{"formula": "AgMgGaTe3", "sg": "C2221", "xc": "r2SCAN", "B0 [GPa]": 42}